With RPBE, we obtain for fcc Ir Σ7 (321)[-111] symmetrical tilt boundary containing Co (one solute atom per 0.83 nm²) (remark: only its sign in r2SCAN was checked against measurements) a free-surface minus interface segregation energy per solute atom (Rice-Wang, negative = embrittling), with the most stable site on either fracture surface of -0.46 eV.
With HSE06 hybrid DFT, we obtain for N_O-V_O in zircon-type ZrSiO4 (charge +2, spin 1/2, about Cs symmetry, nucleus: O with 1 Si at 1.63 Å and 2 Zr at 2.10 to 2.37 Å, 2.94 Å from the atom with the most spin, mean of 2 alike) a p contribution to the site's PAW-sphere spin magnetisation of 0.011 electrons.
With HSE06 hybrid DFT, we obtain for Hf on Zr's site next to interstitial O in monoclinic ZrO2 (space group P21/c) (charge +1, spin 1/2, about C1 symmetry, nucleus: Zr with 7 O at 2.07 to 2.27 Å, 3.23 Å from the atom with the most spin) (remark: this charge is never the stable one) a quadrupole interaction constant eQV_zz/h for zirconium-91 of -14.7 MHz, an EFG asymmetry parameter η of 0.56, an atomic spin population (Voronoi partitioning) of -0.003 electrons, a site-projected net spin of s character (PAW sphere) of -0.001 electrons and an atomic d spin population ρ_d (PAW sphere) of -0.002 electrons.
With RPBE on r²SCAN geometries, we obtain for Sb substituted at the Ta position in non-crystalline Ru50Ta50 (mean over sites) (remark: the same calculation in r2SCAN missed its lab check; a learned potential made the glass; only 1 site gave a value; sites were chosen for an easy hop of the host's atom) a vacancy-hop activation energy relative to Ta self-diffusion (migration barrier difference minus binding energy) of -1.21 eV.
Calculations on the reaction SiCl3* → SiCl2* + Cl* (further dissociation; following Si2Cl6 → SiCl3* + SiCl3*; the grafted Si is bonded to one O of the surface; SiCl3 = trichlorosilyl) on clean anatase TiO2(101) surface (1.16 nm² cell) with HSE06-D3(BJ)//r²SCAN+rVV10 (remark: not checked against measurements; its electronic state is in doubt; other bonds change too; the initial surface has a lower form) yield an energy of the products relative to the reactants of -1.53 eV.
Calculations on initially bare Cu(111), after adsorbing 18.2 Br per nm² (0.66 nm² cell) with r²SCAN+rVV10 (remark: a lower structure may exist; a rebuilt layer, which a real surface needn't reach) yield a post-modification mean Bader charge of surface Cu bound to 2 added Br of 0.31 e and a post-modification average Cu–Cu back-bond distance (unbroken bonds) at surface Cu sites with 2 added Br of 2.546 Å.
Calculations on V dissolved in Zr (space group P63/mmc, hexagonal) with optB86b-vdW on r²SCAN geometries (remark: the same calculation in r2SCAN missed its lab check on differences between solutes) yield an equilibrium E_a for diffusion via vacancies, from the ground-state site of 2.80 eV.
With r2SCAN meta-GGA, we obtain for the point defect Ga_N in Nb2N (space group P-31m, trigonal) (the lowest of the inequivalent sites, rich limits set by the pure elements or spontaneous vacancies, ignoring other compounds) (remark: not checked against measurements) a solution energy of Ga under Nb-rich conditions, relative to bulk Ga of 2.69 eV and a solution energy of Ga under N-rich conditions, relative to bulk Ga of 5.85 eV.
With harmonic transition-state theory on r²SCAN+rVV10//rev-vdW-DF2, we obtain for the reaction Ni(tmeda)Cl* → NiCl* + tmeda* on Ni(111) (tmeda: tetramethylethylenediamine) (remark: the same calculation in rev-vdW-DF2 missed its lab check on barriers; only an estimate, as no saddle converged) a log10 of the forward rate constant in s⁻¹ at 200 °C of -0.4, a log10 of the forward rate constant in s⁻¹ at 300 °C of 1.9, a log10 of the forward rate constant in s⁻¹ at 400 °C of 3.6 and a log10 of the site-normalized backward rate constant in s⁻¹ at unit coverages, 300 °C of 9.5.
Calculations on Ge on Si's site next to Ti on Si's site in 4H-SiC (space group P63mc) (4H polytype, charge 0, on the Si site with 4 C at 1.89 to 1.90 Å and the Si site with 4 C at 1.88 to 1.89 Å, atom: Ti with 4 C at 2.00 to 2.01 Å, part of the defect) with r²SCAN ΔSCF (remark: such values missed their lab check, which had only other elements) yield a Ti 2p core-level binding energy shift relative to substitutional Ti on the Si site in charge state 0 of -0.04 eV, a Ti 2p initial-state CLS vs. Ti_Si (q = 0) of -0.04 eV and a Ti 2p XPS shift due to final-state effects (referenced to titanium substituting for silicon in the 0 charge state) of 0.00 eV.
With PBEsol on rescaled r²SCAN geometries, we obtain for the bound Cl–vacancy pair, with the vacancy on the Nb site, in NbC (space group Fm-3m, cubic) (remark: not checked against measurements; the small cell strains the interstitial, raising its energy) a log₁₀(N_vac/N_host) for a trapped Cl fraction of 0.5 at T = 100 °C of -74.8, a log₁₀(N_vac/N_host) for a trapped Cl fraction of 0.5 at T = 400 °C of -41.5 and a log₁₀(N_vac/N_host) for a trapped Cl fraction of 0.5 at T = 800 °C of -26.1.
Calculations on V_Al-H_i in zinc-blende AlAs (charge -2, C3v symmetry) with HSE06 at r²SCAN's lattice yield a bond length r(H–As) at the defect centre (64-site cell, one-point Brillouin-zone sampling) of 1.511 Å.
Calculations on dysprosium-doped AlN, rocksalt phase, doping level 25% of cation sites (stress-free, one quasi-random Al36Dy12N48 cell) with HSE06 on r²SCAN+rVV10 geometries (remark: not checked against measurements; 4f levels left out) yield a ΔE_v relative to wurtzite (anion alignment) of 0.58 eV and a conduction band minimum relative to that of the wurtzite phase, anion-aligned of -0.50 eV.
With PBEsol ΔSCF on HSE06 geometries, we obtain for a Si atom (bonded to 4 N at 1.69 to 1.94 Å; 2.7 Å from the defect's centre; 6.4 Å into the amorphous Si3N4 from the other interface) at an N vacancy (charge +1; 6.2 Å into the amorphous Si3N4 from the interface) in a stack of SiO2 on the Si3N4 substrate (remark: atoms' shifts narrowly missed their lab check; one small model of the interface; the frozen core made Si's shifts 12% too large in test molecules) a core-level shift (CLS) of Si 2p from its mean binding energy inside the pristine (defect-free) amorphous Si3N4 of 1.05 eV, an initial-state term of the Si 2p XPS chemical shift, measured from the mean peak position within the amorphous Si3N4 layer of the model without the defect of 1.16 eV and a screening contribution to the Si 2p binding-energy shift with respect to the average inside the a-Si3N4 without the defect of -0.11 eV.
With HSE06-D3(BJ) on r²SCAN+rVV10 geometries, we obtain for a single S atom on free-standing monolayer h-BN with a four-atom hole (one N and its three neighbours) whose 6 edge atoms are each terminated by one H (where it lands) a calculated E_g at Γ (74-atom periodic sheet) of 4.55 eV.
Calculations on an O atom (bonded to 3 In and 1 Zn; 2.55 Å from the defect) at an O vacancy holding one H (charge -1; as H on metal; the missing O was bonded to 3 In and 1 Zn; nearest metals In at 2.0 Å, In at 2.0 Å, Zn at 2.3 Å, In at 2.7 Å and Zn at 3.2 Å) in a-InGaZnO (In:Ga:Zn = 4:2:3) with HSE06 on r²SCAN geometries (remark: such values missed their lab check; a learned potential made the glass; it may ionize in a larger cell; metals trap two of the electrons, and in HSE06 such forms are almost never as stable as charge +1) yield a C_Q (e²qQ/h) of ¹⁷O of 2.67 MHz.